When ZnPbAl intermetallic (P4mm, tetragonal) is calculated with PBEsol, the formation enthalpy is 0.23 eV per atom.
We ran PBEsol on Mg2LuB6 (Cmmm) and found that its formation enthalpy is -0.34 eV per atom.